Calculated properties

According to PBE+D3(BJ), In1 P1 S2 Te2 in C2 ((001)-plane biaxial strain: -3%) (remark: doubtful) has a b of 9.238 angstrom.
At the rigid-ion Morse (force field) level, ordered Ge0.5Si0.5O2 in P321 shows a volume of 18.2 Å³/atom.